Computed values

Q: What does r²SCAN+rVV10 give for a full inhibitor layer of (tert-butyl)(dimethylamino)dimethylsilane (bound by SiMe2(tBu)(NMe2) → SiC8H20N* + ½ H2) on bare Ru(0001) (1.57 nm² cell, 1.9 molecules per nm²)?
A: The work function is 3.06 eV.

Q: What does optB88-vdW//r²SCAN+rVV10 give for the reaction OMe* + RuO4 → RuO4(OMe)* (bound by one of its O in the place of that OMe) on α-cristobalite SiO2(101) surface with 4.9 OCH3 groups per nm² (1.63 nm² cell) (remark: r2SCAN+rVV10 missed its lab check on barriers)?
A: The activation barrier (from the adsorbed state) is 1.26 eV and the transition-state energy (relative to the separated reactants) is 0.73 eV.